Computed values

## monoclinic MgCdZn<sub>4</sub>S<sub>6</sub> in Cm
MACE-MPA-0 (machine-learned potential) results
average volume per atom: 21.6 Å³ per atom

## orthorhombic Ge<sub>2</sub>SnSeTe<sub>2</sub> in Immm
PBEsol results
E<sub>f</sub>: -0.19 eV/atom

## Fe6CoNi3 in P4mm
SevenNet-l3i5 (machine-learned potential) results
E<sub>f</sub>: -0.06 eV/atom

## rhombohedral BaGe<sub>7</sub>P<sub>12</sub> in R-3, -1% equibiaxial strain in (0001)
PBEsol results
elastic strain energy: 1.716 meV per atom
mean in-plane stress (negative in compression): -1.244 GPa

## trirutile Ta<sub>2</sub>VO<sub>6</sub>
MVS results
remark: not the ground state
net spin moment: 0.33 μ_B/atom

## rhombohedral Ti<sub>3</sub>Nb<sub>3</sub>Pt<sub>2</sub> in R32
PBEsol results
mean density of states in a window of roughly ±0.2 eV centred on E<sub>F</sub>: 0.651 states/eV per atom

## monoclinic Zr<sub>4</sub>AsSe<sub>5</sub> in C2/m, -1.2% equibiaxial strain in (001)
r2SCAN results
longest Zr–neighbour distance in the first coordination sphere: 2.759 Å
out-of-plane strain ε<sub>⊥</sub> for the (001) orientation: 0.826 %

## HfTi3Si2C6 in P3m1, +1.6% uniaxial strain along [11-20]
r2SCAN results
calculated E<sub>gap</sub>: 1.01 eV